DFT results

Compound, Space group, System, Theory, Remark, Result
"substrate-free ZrO₂ film with a thickness of 6 cation layers, cut parallel to the (001) plane of the polar Pca21 crystal", -, "polar axis c, 1×2 cell, with 2 × (OH⁻ added on the positive face and H⁺ added on the negative face), doped with 1 Ca for Zr and 1 O vacancy per 53 Å² cell, dopants in the middle layers", one-shot HSE06 on r2SCAN+rVV10 orbitals and geometries, not checked against measurements; sensitive to the arrangement of H; the k-mesh can miss a band edge, ionisation energy (polarization's positive face) 7.33 eV; ionisation energy (polarization's negative face) 7.69 eV; electron affinity (polarization's positive face) 2.16 eV; electron affinity (polarization's negative face) 2.53 eV; calculated band gap (counting any surface states) 5.17 eV
non-crystalline In-Zn oxide of metal composition In:Zn = 1:5, -, "Zn atom (bonded to 4 O; to 3 O without the defect; 3.05 Å from the defect) at an O vacancy holding one H (charge +1; as H on metal; the missing O was bonded to 1 In and 3 Zn; nearest metals Zn at 2.1 Å, Zn at 2.2 Å, Zn at 2.4 Å, In at 2.4 Å and Zn at 3.1 Å)", HSE06 on r2SCAN geometries, such values missed their lab check; a learned potential made the glass, quadrupole coupling C_Q of ⁶⁷Zn -25.3 MHz
TaN, Fm-3m, "free-standing 0.99 nm diameter [100] nanowire, 32 atoms per repeat, as Ta16N16, 300 K, current along the wire", r2SCAN, "not checked against measurements; magnetic here, unlike the bulk, perhaps spuriously; functionals differ widely on its moments", ballistic conductance (Fermi level shifted by -0.2 eV) 8.54 G₀; ballistic conductance (Fermi level shifted by -0.1 eV) 8.94 G₀; ballistic conductance (Fermi level shifted by +0.1 eV) 8.50 G₀; ballistic conductance (Fermi level shifted by +0.2 eV) 8.06 G₀
Si dangling bond with two Si and one O back-bonds near the SiO₂/Si(001) interface (model 3), -, "0.7 Å into the Si from interface 2, total charge +1, reaction: Si-H + H in a bond of the channel → bare Si + H2", HSE06 + transition-state theory with a kT/h prefactor, one path at one site in one model; the H2 is bound to the site; this method missed its lab check, log10 of the zero-point-corrected forward rate per second (at 125 °C) 0.7; log10 of the zero-point-corrected forward rate per second (at 400 °C) 5.9; log10 of the zero-point-corrected reverse rate per second (at 125 °C) 5.3; log10 of the zero-point-corrected reverse rate per second (at 400 °C) 8.6